pristine Mo(100) after an uptake of 15.2 S atoms nm⁻², recoil ejection of S from the surface, PKA: outermost S with 3 S–Mo bonds to the surface, E_PKA = 6.365 eV, direction: outward normal, cell: 0.79 nm², temperature: 0 K, one trajectory
functional: r2SCAN molecular dynamics
force pulling the S back (at 8.87 fs): 4.03 eV/Å
force pulling the S back (at 19.84 fs): 3.83 eV/Å
force pulling the S back (at 35.14 fs): 1.85 eV/Å
force pulling the S back (at 56.75 fs): 0.81 eV/Å
force pulling the S back (at 82.22 fs): 0.39 eV/Å